Calculated properties

crystal; case; theory; remark; ¹¹⁵In NQCC (C_Q) [MHz]
amorphous In-Zn oxide (In:Zn = 2:1); "In atom (bonded to 5 O; 3.96 Å from the defect) at interstitial H (charge -1; as H on metal; nearest metals Zn at 1.6 Å, Zn at 2.4 Å, In at 2.7 Å, In at 3.3 Å and In at 3.4 Å)"; LAK on r2SCAN geometries; "such values missed their lab check, which had only other elements; a learned potential made the glass; usually not the lowest form at this charge"; -227
non-crystalline In-Zn oxide of metal composition In:Zn = 5:1; In atom (bonded to 6 O at 2.12 to 2.27 Å), no defects, quench #3; HSE06 on r2SCAN geometries; "such values missed their lab check, which had only other elements; a learned potential made the glass"; 212